Computed values

PdPtGeSi [Pm, no. 6] / r²SCAN (remark: doubtful: it includes the strain energy of another functional's geometry) / enthalpy of mixing ΔH_mix from the Pmc21 end members Pt2GeSi and Pd2GeSi -12.67 meV/atom
Pd3PtGe2Si2 [Pm, no. 6] / r²SCAN (remark: doubtful: it includes the strain energy of another functional's geometry) / enthalpy of mixing ΔH_mix from the Pmc21 end members Pt2GeSi and Pd2GeSi -12.34 meV/atom